r2SCAN+rVV10 predicts that a Si atom (bonded to 3 O and C, and to O of the surface) of intact adsorbed Si(nPr)(OMe)3 on OH-terminated m-HfO<sub>2</sub>(-111) (terminal OH: 2.3 nm⁻², bridging OH: 2.3 nm⁻²) (coverage 0.76 per nm²) has a shortest bond length Si-O of 1.68 Å, a longest bond length Si-O of 1.85 Å, a bond length Si-C of 1.89 Å, a bond length Si-O (to the surface) of 1.73 Å and a height above the adsorbate-free surface's top heavy atom of 0.7 Å.
r2SCAN+rVV10 predicts that a surface Si atom (bonded to 3 O, and to O of the adsorbate; 1.0 Å below the adsorbate-free surface's top heavy atom) beside reacted EtCOOH (split into C3H5O2 (on Si) and H (on O)) on dehydrated amorphous SiO<sub>2</sub> with strained, exposed Si sites and 1.4 free OH/nm² (coverage 0.69 per nm²) (remark: one small patch, and a learned potential made the glass; the surface is metastable, as it has a lower form; other products may be lower) has a shortest bond length Si-O of 1.62 Å, a longest bond length Si-O of 1.65 Å and a bond length Si-O (to the adsorbate) of 1.66 Å.
r2SCAN+rVV10 predicts that a Si atom (bonded to 3 O of the surface) of reacted SiH2 (split into Si (on O) and 2 × H (on Al)) on bare α-Al<sub>2</sub>O<sub>3</sub> (0001) substrate (coverage 0.73 per nm²) (remark: other products may be lower) has a shortest bond length Si-O (to the surface) of 1.80 Å, a longest bond length Si-O (to the surface) of 1.86 Å and a height above the adsorbate-free surface's top heavy atom of 1.1 Å.
r2SCAN+rVV10 gives a Si atom (bonded to 3 O and C) of gaseous (3-aminopropyl)triethoxysilane (APTES) (isolated molecule) a shortest bond length Si-O of 1.63 Å, a longest bond length Si-O of 1.64 Å and a bond length Si-C of 1.86 Å.
r2SCAN+rVV10 gives a Si atom (bonded to 4 O, and to O of the surface) of intact adsorbed Si(OEt)4 on clean amorphous InGaZnO<sub>4</sub> surface (coverage 0.86 per nm²) (remark: one small patch, and a learned potential made the glass; at best metastable, as a reacted form is lower) a shortest bond length Si-O of 1.64 Å, a longest bond length Si-O of 1.90 Å, a bond length Si-O (to the surface) of 1.68 Å and a height above the adsorbate-free surface's top heavy atom of 0.9 Å.
r2SCAN+rVV10 predicts that a Si atom (bonded to 4 O, and to Ru of the surface) of intact adsorbed Si(OEt)4 on clean RuAl(110) slab (coverage 1.00 per nm²) (remark: at best metastable, as a reacted form is lower) has a shortest bond length Si-O of 1.66 Å, a longest bond length Si-O of 1.91 Å, a bond length Si-Ru (to the surface) of 2.40 Å and a height above the adsorbate-free surface's top heavy atom of 2.0 Å.